{"compound": "a Ga dangling bond (backed by three N) near the interface of SiO2 on the polar faces of Al0.25Ga0.75N", "system": "0.6 Å into the Al0.25Ga0.75N from interface 1, the metal face, (0001), of Al0.25Ga0.75N against SiO2, total charge 0, reaction: among the atoms of Ga• + H2S, a step that breaks Ga-O and S-H and forms Al-S, Ga-O and O-H", "method": "r2SCAN + harmonic transition-state theory", "remark": "one path at one site in one model; a more direct path may be much lower; only H's modes are counted; no tunnelling; not checked against measurements", "kf,H/kf,D at 125 °C": 3.8, "kf,H/kf,D at 400 °C": 2.2, "hydrogen/deuterium rate ratio of the back reaction at 125 °C": 6.5, "hydrogen/deuterium rate ratio of the back reaction at 400 °C": 3.0}